First-principles data

crystal & space group & method & remark & formation energy per atom [eV/atom] \\
\hline
BeHgGeS4 & I-4 & PBEsol+D3(BJ) & doubtful: it includes the strain energy of another functional's geometry & -0.58 \\
Zr6MnIn2 & No. 189 & PBEsol & - & -0.25 \\
MnNi3Ga2 & No. 164 & SevenNet-0 (machine-learned potential) & - & -0.33 \\
Zr2MnCo6Sn3 & No. 71 & HSE06 & doubtful & -0.40 \\
MnPd5 & Cmmm & vdW-DF-C09 & doubtful: it includes the strain energy of another functional's geometry & -0.12 \\
LaAgGaIn & No. 216 & PBEsol & - & -0.42 \\
lithium cyanamide & No. 166 & RPA@r²SCAN & - & -0.68 \\
Sc2InAl3N6 & P-3m1 & GAM & - & -0.39 \\
Nb5VCN5 & P3m1 & PBEsol & - & -1.13 \\
Mo2Co3Pt & No. 187 & r²SCAN-L & doubtful: it includes the strain energy of another functional's geometry & 0.15 \\
Sn3MoS6Se2 & P3m1 & r²SCAN+rVV10 & - & -0.53 \\
CdHgMg4S6 & No. 156 & LDA & - & -1.16 \\
ZrPdIn & No. 194 & r²SCAN+SOC & - & -0.65 \\
Hf2TiS2Se4 & No. 12 & r²SCAN+D3(BJ) & - & -1.57 \\
NiAu & No. 129 & PBEsol & - & 0.08 \\
Cs3La3Te5S & No. 8 & TM & - & -1.59 \\